Relaxed structures from a DFT study of interstitial N at the 30° Shockley partial in C (Fd-3m)

They can include metastable forms and reference structures, such as a clean host or a free molecule. Learned potentials proposed many of the starting structures, and made any amorphous part.

The defect in the dipole's cell (C576N, charge +1), relaxed in r2SCAN:
577
Lattice="13.4648 -12.3769 0.6472 12.7765 12.3769 -0.4994 0 0 10.0687" pbc="T T T"
C 7.853 5.917 -0.192
C 10.814 3.851 -0.062
C 16.622 4.381 -0.075
C 12.258 5.907 -0.055
C 16.612 5.912 -0.083
C 9.327 6.429 -0.119
C 18.055 6.433 -0.124
C 9.344 7.985 -0.112
C 9.402 1.783 -0.028
C 13.777 1.799 0.007
C 10.849 2.309 -0.022
C 15.213 2.319 -0.015
C 15.182 3.859 -0.045
C 12.268 4.366 -0.047
C 13.713 6.42 -0.048
C 13.722 7.96 -0.031
C 10.822 8.487 -0.04
C 15.172 8.47 -0.039
C 10.866 10.032 0.034
C 15.196 10.01 -0.001
C 12.338 10.549 0.042
C 8.116 -0.292 0.132
C 9.508 0.238 0.073
C 8.142 -1.853 0.206
C 6.736 -3.94 0.316
C 19.775 -3.882 0.317
C 6.735 -2.454 0.306
C 5.281 -4.428 0.378
C 3.853 -1.86 0.473
C 3.886 -0.282 0.565
C 2.506 0.251 0.631
C 2.629 1.815 0.747
C 25.884 -0.259 0.781
C 24.469 0.277 0.831
C 4.13 2.316 0.805
C 4.159 3.862 0.86
C 21.674 2.412 1.025
C 21.685 3.927 1.024
C 5.644 4.359 0.969
C 7.122 6.457 1.023
C 21.615 -1.448 1.086
C 21.58 -0.054 1.074
C 20.232 1.931 1.142
C 8.607 3.843 1.131
C 18.788 4.415 1.117
C 18.782 5.934 1.112
C 6.027 -0.436 1.203
C 7.183 1.745 1.151
C 15.951 1.809 1.244
C 8.638 2.295 1.182
C 17.379 2.339 1.201
C 13.005 3.853 1.221
C 17.353 3.877 1.172
C 10.071 4.365 1.172
C 14.451 4.369 1.213
C 10.063 5.914 1.16
C 14.44 5.907 1.206
C 11.529 6.424 1.198
C 15.887 6.421 1.188
C 11.545 7.968 1.221
C 15.891 7.954 1.199
C 13.007 8.48 1.24
C 14.578 -0.257 1.324
C 18.911 -0.206 1.296
C 11.658 0.251 1.328
C 16.01 0.265 1.296
C 11.594 1.794 1.261
C 13.038 2.312 1.254
C 13.046 10.024 1.291
C 14.499 10.538 1.287
C 11.753 -10.53 1.405
C 13.209 -10.023 1.399
C 13.24 -8.48 1.437
C 14.701 -7.974 1.449
C 13.232 -3.858 1.436
C 13.197 -2.317 1.401
C 17.587 -2.305 1.445
C 10.287 -1.814 1.416
C 14.639 -1.801 1.387
C 19.047 -1.753 1.437
C 10.227 -0.271 1.357
C 7.347 0.203 1.35
C 10.354 -7.949 1.483
C 10.354 -6.42 1.487
C 14.709 -6.43 1.463
C 11.801 -5.909 1.463
C 16.171 -5.923 1.488
C 11.787 -4.372 1.45
C 16.158 -4.374 1.473
C 8.886 -3.88 1.498
C 17.619 -3.858 1.503
C 8.86 -2.343 1.465
C 20.215 0.475 1.532
C 19.114 -6.45 1.604
C 7.456 -5.932 1.566
C 7.45 -4.414 1.56
C 6.01 -1.908 1.553
C 20.587 -4.333 1.652
C 4.558 -3.916 1.661
C 4.574 -2.393 1.676
C 22.1 -3.833 1.775
C 4.739 0.213 1.797
C 1.789 -0.27 1.874
C 0.374 0.263 1.917
C 22.306 -2.274 1.973
C 23.723 -1.789 2.009
C 23.778 -0.215 2.098
C 4.865 1.765 2.059
C 22.407 0.389 2.212
C 22.41 1.917 2.253
C 6.386 2.248 2.3
C 6.385 3.825 2.278
C 7.858 4.357 2.345
C 20.959 4.436 2.307
C 7.857 5.926 2.325
C 19.502 2.469 2.382
C 19.502 3.95 2.366
C 16.624 4.38 2.442
C 16.613 5.913 2.434
C 9.33 6.436 2.396
C 18.057 6.433 2.394
C 9.35 7.994 2.416
C 18.127 0.284 2.524
C 9.394 1.781 2.491
C 13.78 1.799 2.523
C 18.099 1.851 2.461
C 10.846 2.307 2.496
C 15.216 2.318 2.501
C 10.812 3.85 2.454
C 15.184 3.858 2.472
C 12.268 4.366 2.469
C 12.259 5.908 2.462
C 13.714 6.421 2.469
C 13.726 7.962 2.487
C 10.834 8.492 2.486
C 15.179 8.473 2.478
C 15.211 10.015 2.516
C 13.917 -10.546 2.643
C 12.459 -1.804 2.648
C 12.405 -0.261 2.595
C 16.732 -0.244 2.576
C 9.469 0.24 2.603
C 13.839 0.256 2.574
C 10.918 10.041 2.576
C 12.362 10.55 2.585
C 11.065 -9.983 2.7
C 15.388 -10.034 2.661
C 11.08 -8.456 2.724
C 15.424 -8.491 2.708
C 12.526 -7.955 2.708
C 12.53 -6.42 2.718
C 13.982 -5.911 2.716
C 9.617 -4.383 2.745
C 13.968 -4.371 2.704
C 11.056 -3.862 2.709
C 15.421 -3.858 2.71
C 11.024 -2.323 2.675
C 15.386 -2.316 2.667
C 8.119 -1.834 2.728
C 16.834 -1.789 2.666
C 8.025 -0.301 2.66
C 16.899 -7.988 2.751
C 8.183 -6.429 2.803
C 16.909 -6.436 2.765
C 9.628 -5.912 2.759
C 18.382 -5.923 2.826
C 18.379 -4.358 2.802
C 6.717 -3.897 2.837
C 6.702 -2.353 2.827
C 19.881 -2.261 2.834
C 5.278 -4.419 2.897
C 19.863 -3.823 2.866
C 3.889 -1.859 2.988
C 3.992 -0.301 3.07
C 2.555 0.246 3.132
C 21.436 -1.732 3.162
C 20.269 0.456 3.206
C 25.89 -0.255 3.318
C 2.642 1.811 3.259
C 4.136 2.309 3.317
C 21.597 -0.174 3.389
C 24.478 0.289 3.365
C 4.164 3.86 3.374
C 21.681 2.428 3.527
C 21.686 3.936 3.543
C 5.645 4.357 3.484
C 7.121 6.448 3.544
C 20.256 1.926 3.563
C 8.603 3.84 3.647
C 18.787 4.419 3.647
C 18.782 5.936 3.638
C 7.16 1.737 3.678
C 8.631 2.288 3.7
C 17.376 2.34 3.725
C 13.005 3.852 3.738
C 17.352 3.879 3.696
C 10.07 4.362 3.687
C 14.451 4.369 3.73
C 10.064 5.911 3.675
C 14.44 5.906 3.723
C 11.53 6.421 3.715
C 15.886 6.42 3.706
C 11.548 7.965 3.74
C 15.89 7.951 3.718
C 14.575 -0.257 3.848
C 18.967 -0.2 3.758
C 11.662 0.251 3.836
C 16.004 0.265 3.823
C 11.596 1.794 3.776
C 15.949 1.81 3.767
C 13.038 2.312 3.769
C 13.012 8.478 3.759
C 13.06 10.022 3.813
C 14.508 10.537 3.808
C 11.761 -10.523 3.932
C 13.214 -10.018 3.922
C 13.198 -2.317 3.918
C 10.288 -1.814 3.927
C 14.64 -1.8 3.905
C 10.234 -0.27 3.864
C 7.27 0.201 3.934
C 13.243 -8.477 3.957
C 14.704 -7.97 3.967
C 10.355 -7.944 4.002
C 10.356 -6.417 4.006
C 14.713 -6.427 3.98
C 11.801 -5.907 3.981
C 16.176 -5.917 4.005
C 11.787 -4.371 3.968
C 16.166 -4.369 3.989
C 8.886 -3.88 4.01
C 13.232 -3.857 3.953
C 17.633 -3.845 4.02
C 8.862 -2.343 3.976
C 17.607 -2.294 3.965
C 19.083 -1.738 3.98
C 19.117 -6.451 4.121
C 7.455 -5.931 4.077
C 7.45 -4.414 4.068
C 20.597 -4.36 4.181
C 4.554 -3.92 4.185
C 4.564 -2.4 4.214
C 5.984 -1.906 4.164
C 22.082 -3.863 4.307
C 22.133 -2.308 4.399
C 1.803 -0.271 4.384
C 4.659 0.219 4.381
C 0.387 0.263 4.426
C 23.628 -1.805 4.473
C 5.97 -0.434 4.527
C 23.705 -0.238 4.606
C 4.843 1.773 4.588
C 22.261 0.317 4.68
C 22.36 1.873 4.748
C 6.377 2.257 4.819
C 6.38 3.824 4.796
C 20.961 4.426 4.825
C 7.856 5.914 4.841
C 19.537 2.358 4.891
C 19.521 3.902 4.88
C 7.856 4.352 4.863
C 9.329 6.424 4.911
C 18.055 6.434 4.912
C 9.344 7.975 4.928
C 18.212 0.296 5.033
C 9.402 1.782 5.005
C 13.776 1.799 5.04
C 18.12 1.832 4.974
C 10.849 2.308 5.01
C 15.212 2.319 5.019
C 10.815 3.848 4.97
C 15.182 3.859 4.989
C 12.269 4.365 4.986
C 16.621 4.382 4.96
C 12.259 5.906 4.979
C 16.611 5.913 4.952
C 13.714 6.419 4.987
C 13.724 7.958 5.006
C 10.822 8.484 4.995
C 15.173 8.469 4.998
C 15.199 10.009 5.039
C 12.397 -0.262 5.112
C 16.767 -0.245 5.082
C 9.508 0.237 5.106
C 13.83 0.256 5.091
C 10.868 10.03 5.063
C 12.339 10.546 5.085
C 13.923 -10.546 5.159
C 11.042 -10.007 5.214
C 15.392 -10.036 5.177
C 11.068 -8.469 5.242
C 15.426 -8.492 5.223
C 12.521 -7.963 5.226
C 12.527 -6.423 5.235
C 13.981 -5.913 5.233
C 13.968 -4.372 5.219
C 11.053 -3.862 5.227
C 15.422 -3.857 5.225
C 11.02 -2.323 5.192
C 15.387 -2.314 5.181
C 8.142 -1.853 5.241
C 12.455 -1.804 5.165
C 16.84 -1.788 5.18
C 8.116 -0.292 5.166
C 16.899 -7.991 5.267
C 8.18 -6.429 5.322
C 16.909 -6.439 5.28
C 9.626 -5.913 5.277
C 18.379 -5.928 5.341
C 9.614 -4.382 5.263
C 18.375 -4.364 5.318
C 6.735 -2.454 5.341
C 5.28 -4.428 5.414
C 6.736 -3.94 5.351
C 19.85 -3.833 5.383
C 19.851 -2.255 5.362
C 3.855 -1.86 5.511
C 21.38 -1.768 5.627
C 3.887 -0.282 5.602
C 2.507 0.25 5.668
C 25.884 -0.261 5.817
C 2.63 1.814 5.782
C 4.129 2.314 5.839
C 21.508 -0.215 5.932
C 24.465 0.271 5.86
C 4.159 3.86 5.894
C 5.641 4.353 6.002
C 21.668 2.393 6.051
C 21.682 3.917 6.06
C 18.782 5.933 6.148
C 7.115 6.435 6.058
C 6.027 -0.437 6.238
C 7.182 1.743 6.185
C 20.232 1.904 6.164
C 8.638 2.292 6.215
C 17.376 2.34 6.236
C 8.607 3.837 6.163
C 17.352 3.877 6.207
C 10.072 4.357 6.203
C 14.451 4.368 6.248
C 18.788 4.413 6.153
C 10.064 5.899 6.189
C 14.44 5.906 6.241
C 11.528 6.419 6.231
C 15.887 6.421 6.223
C 15.891 7.953 6.234
C 18.89 -0.211 6.339
C 16.005 0.266 6.329
C 11.594 1.794 6.295
C 15.949 1.81 6.278
C 13.037 2.312 6.288
C 13.004 3.852 6.256
C 11.54 7.964 6.254
C 13.003 8.477 6.276
C 13.034 10.02 6.327
C 14.494 10.536 6.326
C 11.753 -10.537 6.44
C 13.209 -10.025 6.435
C 13.194 -2.318 6.431
C 10.287 -1.814 6.45
C 14.633 -1.801 6.417
C 10.227 -0.271 6.391
C 14.574 -0.257 6.356
C 7.347 0.202 6.384
C 11.658 0.251 6.362
C 13.24 -8.483 6.472
C 10.35 -7.955 6.518
C 14.701 -7.975 6.483
C 10.353 -6.423 6.522
C 14.709 -6.432 6.496
C 11.799 -5.911 6.498
C 16.171 -5.923 6.52
C 11.785 -4.374 6.484
C 16.159 -4.375 6.503
C 8.885 -3.88 6.533
C 13.229 -3.859 6.468
C 17.619 -3.856 6.534
C 8.86 -2.343 6.499
C 17.583 -2.306 6.481
C 19.042 -1.758 6.507
C 20.213 0.427 6.509
C 19.112 -6.46 6.637
C 7.455 -5.932 6.603
C 7.45 -4.414 6.596
C 6.01 -1.909 6.588
C 20.586 -4.379 6.689
C 4.559 -3.916 6.697
C 4.575 -2.393 6.713
C 22.074 -3.887 6.807
C 4.738 0.212 6.832
C 22.108 -2.337 6.853
C 1.784 -0.272 6.91
C 23.611 -1.824 6.967
C 0.364 0.258 6.951
C 23.737 -0.258 7.099
C 4.864 1.762 7.093
C 22.356 0.273 7.172
C 22.389 1.854 7.256
C 6.384 2.244 7.334
C 6.381 3.816 7.312
C 20.958 4.426 7.339
C 19.504 2.446 7.409
C 19.503 3.935 7.398
C 7.855 4.346 7.379
C 7.851 5.902 7.356
C 9.328 6.407 7.421
C 18.058 6.432 7.429
C 9.338 7.94 7.428
C 9.394 1.781 7.526
C 18.094 1.847 7.493
C 10.846 2.306 7.531
C 15.215 2.319 7.536
C 10.812 3.848 7.489
C 15.184 3.858 7.506
C 12.268 4.365 7.504
C 16.624 4.38 7.477
C 12.258 5.906 7.496
C 16.613 5.913 7.469
C 13.713 6.42 7.504
C 13.723 7.961 7.521
C 10.81 8.475 7.512
C 15.177 8.472 7.513
C 12.404 -0.261 7.629
C 16.718 -0.245 7.608
C 9.469 0.24 7.638
C 13.837 0.257 7.608
C 18.112 0.284 7.555
C 13.779 1.799 7.558
C 10.832 10.02 7.58
C 15.208 10.014 7.55
C 12.317 10.543 7.606
C 13.913 -10.551 7.678
C 11.048 -10.014 7.726
C 15.385 -10.038 7.696
C 15.421 -8.496 7.741
C 12.519 -7.966 7.741
C 13.977 -5.917 7.749
C 13.962 -4.375 7.735
C 11.055 -3.863 7.744
C 15.411 -3.863 7.739
C 11.023 -2.324 7.709
C 15.368 -2.318 7.693
C 12.457 -1.804 7.682
C 16.802 -1.796 7.689
C 8.025 -0.301 7.695
C 11.069 -8.474 7.756
C 16.894 -7.995 7.785
C 8.183 -6.435 7.838
C 12.525 -6.426 7.751
C 16.902 -6.445 7.797
C 9.627 -5.916 7.793
C 9.616 -4.385 7.779
C 18.36 -4.378 7.829
C 19.814 -2.286 7.843
C 8.119 -1.834 7.763
C 18.37 -5.938 7.856
C 5.278 -4.42 7.932
C 6.717 -3.897 7.872
C 19.832 -3.857 7.885
C 6.702 -2.353 7.862
C 3.887 -1.859 8.023
C 21.373 -1.816 8.062
C 3.99 -0.302 8.104
C 2.551 0.244 8.166
C 20.26 0.41 8.221
C 25.865 -0.265 8.345
C 2.639 1.808 8.293
C 21.568 -0.248 8.389
C 24.444 0.263 8.386
C 4.132 2.305 8.351
C 4.159 3.853 8.408
C 21.675 2.392 8.546
C 5.638 4.347 8.518
C 20.254 1.891 8.59
C 21.685 3.915 8.569
C 7.104 6.421 8.573
C 7.16 1.736 8.713
C 8.631 2.287 8.736
C 8.602 3.837 8.683
C 17.352 3.877 8.73
C 10.069 4.36 8.724
C 18.788 4.412 8.679
C 10.062 5.907 8.71
C 18.783 5.932 8.671
C 11.527 6.421 8.749
C 15.885 6.42 8.74
C 18.942 -0.22 8.78
C 11.596 1.794 8.811
C 15.948 1.809 8.801
C 13.038 2.312 8.804
C 17.376 2.339 8.758
C 13.005 3.853 8.773
C 14.451 4.368 8.765
C 14.439 5.906 8.757
C 11.541 7.966 8.77
C 15.889 7.951 8.752
C 13.004 8.478 8.789
C 13.039 10.021 8.836
C 14.498 10.537 8.835
C 14.633 -1.801 8.938
C 10.234 -0.27 8.899
C 14.572 -0.257 8.884
C 11.662 0.251 8.872
C 16.001 0.265 8.857
C 11.744 -10.543 8.96
C 13.203 -10.028 8.953
C 13.236 -8.485 8.989
C 10.351 -7.956 9.032
C 14.697 -7.977 9
C 10.353 -6.424 9.038
C 14.705 -6.434 9.013
C 11.799 -5.912 9.015
C 16.165 -5.928 9.037
C 11.785 -4.374 9.002
C 16.149 -4.381 9.018
C 8.886 -3.881 9.044
C 13.229 -3.86 8.987
C 17.6 -3.866 9.042
C 8.862 -2.344 9.011
C 13.194 -2.318 8.952
C 17.543 -2.31 8.967
C 10.289 -1.814 8.961
C 18.97 -1.78 8.964
C 7.27 0.201 8.969
C 7.456 -5.934 9.11
C 7.451 -4.415 9.102
C 19.104 -6.471 9.153
C 20.56 -4.409 9.197
C 4.554 -3.92 9.218
C 4.564 -2.4 9.247
C 5.984 -1.906 9.198
C 22.062 -3.946 9.294
C 22.022 -2.462 9.271
C 1.795 -0.272 9.414
C 4.658 0.218 9.415
C 23.566 -1.826 9.513
C 0.375 0.259 9.455
C 5.97 -0.434 9.561
C 23.681 -0.254 9.642
C 4.843 1.773 9.622
C 22.262 0.303 9.716
C 22.357 1.865 9.779
C 6.379 3.824 9.832
C 6.377 2.257 9.855
C 19.54 2.35 9.924
C 19.523 3.897 9.91
C 7.856 4.354 9.9
C 20.962 4.42 9.854
C 18.122 1.829 10.007
C 12.398 -0.262 10.148
C 16.767 -0.247 10.117
C 13.831 0.256 10.127
C 18.218 0.294 10.062
C 13.917 -10.55 10.19
C 11.037 -10.015 10.245
C 15.388 -10.039 10.21
C 11.021 -2.323 10.227
C 15.38 -2.315 10.218
C 19.654 -2.329 10.246
N 21.011 -1.999 10.171
C 12.456 -1.805 10.201
C 16.825 -1.791 10.208
C 11.065 -8.473 10.273
C 15.421 -8.497 10.257
C 12.519 -7.966 10.259
C 16.893 -7.998 10.301
C 16.898 -6.451 10.315
C 12.525 -6.426 10.269
C 9.626 -5.915 10.309
C 13.979 -5.916 10.267
C 9.614 -4.383 10.296
C 13.965 -4.374 10.255
C 18.338 -4.401 10.345
C 11.053 -3.863 10.261
C 15.417 -3.86 10.26
C 8.181 -6.432 10.353
C 18.36 -5.948 10.374
